Calculated properties

Crystal & Space group & Case & Method & Remark & Result \\
\hline
monoclinic Ga2In3As4Sb & No. 8 & (0 1 0) facet, 6.4 Å thick & PET-OMat-S (machine-learned potential) & - & surface energy γ 0.5 J/m^2 \\
rhombohedral Zn2Cd2S3Se & No. 160 & In dopant on a Cd site (site 1 of 2), on 1 of 8 sublattice sites & AM05 & doubtful: it includes the strain energy of another functional's geometry & ΔE_sub 1.1 eV \\
trigonal Cu2YLaO4 & No. 164 & (11-20) facet, 9.2 Å thick & HSE06 & - & IP 4.6 eV \\
tetragonal CuZr8 & No. 139 & (0 0 1) facet, 8.4 Å thick & LDA & - & work function 3.2 eV \\
rock-salt ZnO & No. 225 & Cd dopant on a Zn site, on 1 of 16 sublattice sites & HSE06 & doubtful: it includes the strain energy of another functional's geometry & ΔE_sub 1.2 eV \\
orthorhombic ZnCa2SrO4 & No. 63 & Hg dopant on a Zn site, on 1 of 4 sublattice sites & r²SCAN+SOC & - & ΔE_sub 3.3 eV \\
tetragonal Zn2Cu3Ta & No. 123 & neutral Cu-on-Ta antisite defect, vs. pure elements, 24 atoms/cell & r2SCAN & doubtful & energy of formation 0.9 eV \\
rhombohedral ZrLa2CaO6 & No. 148 & (10-10) facet, 5.2 Å thick & PBEsol & - & surface energy γ 1.1 J/m^2 \\